Calculated properties

According to HISS, interstitial H near the interface of amorphous ZrO2 on amorphous Al2O3 (1.7 Å into the amorphous Al2O3 from interface 1, bonded to 1 O at charge +1, bonded to 1 Al at charge -1) (remark: one site in one model; a metastable level in HSE06; the H stays a proton, with its electrons on the stack's own atoms; the same calculation in HSE06 missed its lab check) has a transition level above valence band of amorphous ZrO2 (+1/0) of 5.24 eV and a transition level above valence band of amorphous ZrO2 (0/-1) of 3.54 eV.